Task: estimate the r2SCAN with HSE06 band edges result for hafnium on the zirconium site (Hf_Zr) in ordered Hf0.25Zr0.75O2 [I-42m] (defect at 4d (0, 0.5, 0.25), synthesis conditions under which it forms most readily).
Answer: formation energy ΔE_f with the Fermi level at the center of the bandgap 0.06 eV